Compound  Space group  System  Functional  Theoretical bandgap energy [eV]
Zr$_4$HfO$_{10}$  Immm, No. 71  under 6 GPa pressure  HSE  5.09